DFT results

1. zinc-blende SiGe, (110) surface, 9.9 Å film, hydrogen-capped: PBE ionization potential 4.55 eV